Compound	System	Functional	Remark	Result
rearranged form of bare β-Si3N4(0001)	one impact of a neutral 5 eV Cl atom, incident along the normal, on a line that passes 1.78 Å from N 0.8 Å below the top and 0.46 Å from Si 1.9 Å below the top, slab at 0 K, depths below the host's highest atom, negative above it	r²SCAN molecular dynamics	the total energy wasn't well conserved; one trajectory, not a mean	potential energy change at 1.3 fs -0.36 eV; potential energy change at 12.9 fs -0.64 eV; potential energy change at 24.1 fs -0.87 eV; potential energy change at 35.8 fs 0.36 eV; potential energy change at 47.1 fs 2.94 eV; potential energy change at 61.1 fs 2.06 eV
gaseous SiH2F(NsBu2)	name: (di-sec-butylamino)fluorosilane	binary-encounter-Bethe (BEB) theory on G0W0 levels//ωB97X-D3(BJ)	not checked against measurements	position of the maximum in the electron ionisation cross-section 76 eV
bare C54-TiSi2(001)	N atom (bonded to 2 C and Zr) of intact adsorbed Zr(NMe2)4, coverage 0.64 per nm²	r²SCAN on r²SCAN+rVV10 geometries	the thin slab distorts; the surface is metastable, as it has a lower form; a bond of the surface opens; the hole is probably overscreened in this small cell; a charge-transfer final state, so the main line may lie higher	Bader charge of N with the core hole (hole charge included) -1.19 e; Bader electrons gained by the adsorbate upon core-hole creation (overestimates the charge transfer) 0.69
4H-silicon carbide	$\mathrm{Ga_{Si}}$-$\mathrm{B_{Si}}$, 4H polytype, charge -1, spin 1/2, on the hexagonal site of Si and the hexagonal site of Si, about C1 symmetry, nucleus: Si with 4 C at 1.89 to 1.90 Å, 1.89 Å from the atom with the most spin	DFT-HSE06	the isotropic part lacks core polarization	weakest principal silicon-29 hyperfine coupling 21.6 MHz; middle principal silicon-29 HFC value by magnitude 25.3 MHz; largest-magnitude principal value of the ²⁹Si hyperfine tensor 26.6 MHz
dissociation of adsorbed Co(CH$_{2}$CHCH$_{2}$)(CO)$_{3}$ into adsorbed Co(CH$_{2}$CHCH)(CO)$_{3}$ and H on the I-covered, Si-terminated CoSi$_{2}$(111) surface (6.1 I nm⁻²)	1.49 nm² cell	rev-vdW-DF2	this method missed its lab check on clean surfaces' barriers; the barrier may be far too high, as the path may not begin at the reactant's lowest pose; the layer rearranges into a higher form than its reference, and a lower one may exist; the search may have missed a lower arrangement of the layer	activation barrier relative to the adsorbed reactant 1.52 eV; E$_{TS}$ relative to the gas-phase reactant 1.07 eV
gas-phase dissociative electron attachment e⁻ + NbCl5(NHMe2) → NbCl4(NHMe2) + Cl⁻	-	ωB97M-V//ωB97X-D3(BJ)	not checked against measurements	thermochemical reaction threshold ΔE(0 K) -0.86 eV
pristine Rh(111)	surface Rh atom (bonded to 9 Rh, and to C of the adsorbate; 0.2 Å above the adsorbate-free surface's top heavy atom) beside reacted Cr(CO)6 (split into C4CrO4 (on Rh) and 2 × CO (on Rh)), coverage 1.01 per nm²	r²SCAN+rVV10	other products may be lower	shortest Rh-Rh bond distance 2.66 Å; d$_{max}$(Rh–Rh) 2.79 Å; Rh–C bond length to the adsorbate 1.83 Å
interstitial F at the coincidence interface of Al-terminated θ-CuAl2(001) with Ti(0001)	most stable interstitial site, one solute atom per 1.08 nm², matched at 3:15 surface cells, rotated by 15°, Ti strained by 0.1% and -3.6%	DFT-r2SCAN	not checked against measurements; an idealized interface, with no sites tried inside the Ti; the partner has distorted; may depend strongly on the coverage; the host has moments that may be an artifact; the interface was relaxed in a higher electronic state	segregation energy relative to an interstitial site in bulk CuAl$_{2}$ (negative = favourable) -0.66 eV